An O atom (neighbours Ga at 1.88 Å (which has 4 O), Ga at 1.90 Å (5 O), In at 2.10 Å (5 O)) in amorphous InGaZnO$_4$ generated with a cooling rate of 3 K/ps (melt-quench model no. 5, without defects, 1 eV smearing, energy calibration from the experimental ZnO peak position) was studied in LAK with a full core hole on r2SCAN geometries (remark: not checked against measurements; a learned potential made the glass), where its X-ray absorption cross-section σ at O K-edge peak 1 of 2 equals 1.21 Mb and its cross section at the 2nd of 2 maxima in the O K-edge NEXAFS equals 0.76 Mb.